Calculated properties

At the EAM (force field) level, Ti2Ag in I4/mmm (-1.5% uniaxial strain along [110]) shows a strain-induced change in total energy of 0.469 meV/atom and a σ_uniaxial (tensile > 0) of -0.492 GPa. According to r2SCAN+D3(BJ), Ga₆In₂S₃Se₅ in P3m1, #156 (-1.5% biaxial strain in the (0001) plane) has a strain-induced change in total energy of 4.530 meV/atom and an avg. in-plane stress (+ = tension) of -1.931 GPa. According to r2SCAN+D3(BJ)-ATM, Cs₂I₆Sn double perovskite (-0.5% biaxial strain in the (110) plane) has a strain-induced change in total energy of 0.183 meV/atom and an avg. in-plane stress (+ = tension) of -0.130 GPa. According to MACE-MPA-0 (machine-learned potential), Sr2HfTiO6 in Fm-3m (+0.8% biaxial strain in the (111) plane) has a strain-induced change in total energy of 1.647 meV/atom and an avg. in-plane stress (+ = tension) of 2.486 GPa. At the MACE-MPA-0 (machine-learned potential) level, zincblende AlP (-0.5% biaxial strain in the (110) plane) shows a strain-induced change in total energy of 0.595 meV/atom and an avg. in-plane stress (+ = tension) of -0.922 GPa. At the SevenNet-0 (machine-learned potential) level, Ge₄TaV in Pmc2₁, #26 (+1% uniaxial strain along [001]) shows a strain-induced change in total energy of 0.491 meV/atom and a σ_uniaxial (tensile > 0) of 0.996 GPa. According to GFN1-xTB (tight binding), Cu (+1.5% biaxial strain in the (110) plane) has a strain-induced change in total energy of 1.291 meV/atom and an avg. in-plane stress (+ = tension) of 1.225 GPa. According to PBE+D3(BJ), Mo₃S₈W in Imm2, #44 (-0.75% biaxial strain in the (010) plane) has a strain-induced change in total energy of 1.955 meV/atom and an avg. in-plane stress (+ = tension) of -2.220 GPa. According to MEAM (force field), AlTi in P-6m2, #187 (+3% biaxial strain in the (0001) plane) has a strain-induced change in total energy of 15.33 meV/atom and an avg. in-plane stress (+ = tension) of 4.899 GPa. According to MACE-MPA-0 (machine-learned potential), Br₂Cl₄CsRbSn in I-4m2, #119 (+1.5% shear strain between [100] and [001]) has a strain-induced change in total energy of 0.137 meV/atom and a τ_shear of 0.084 GPa. According to PBEsol, Al₂GaN₃ in Immm, #71 (+1.6% uniaxial strain along [100]) has a strain-induced change in total energy of 3.156 meV/atom and a σ_uniaxial (tensile > 0) of 7.290 GPa. At the PET-OMAD-S (machine-learned potential) level, Co₂O₄PdPt in C2/m, #12 (+3% biaxial strain in the (100) plane) shows a strain-induced change in total energy of 22.64 meV/atom and an avg. in-plane stress (+ = tension) of 11.27 GPa. According to CHGNet 0.3.0 (machine-learned potential), Ge₉Si₇ in Pm, #6 (-1.2% biaxial strain in the (100) plane) has a strain-induced change in total energy of 1.196 meV/atom and an avg. in-plane stress (+ = tension) of -0.711 GPa. According to PBEsol, AgCuGa₂Se₄ in I-4, #82 (-1.5% uniaxial strain along [110]) has a strain-induced change in total energy of 1.126 meV/atom and a σ_uniaxial (tensile > 0) of -1.043 GPa. At the GFN1-xTB (tight binding) level, an isolated sheet of MoS₄W (+1.5% uniaxial strain in its plane, at right angles to a shortest lattice vector) shows a strain-induced change in total energy of 1.935 meV/atom and a 2D uniaxial stress σ (positive in tension) of 1.340 N/m. At the PBEsol level, KMgP in P4/nmm, #129 (-4.5% biaxial strain in the (110) plane, other dimensions held) shows a strain-induced change in total energy of 29.92 meV/atom and an avg. in-plane stress (+ = tension) of -4.886 GPa.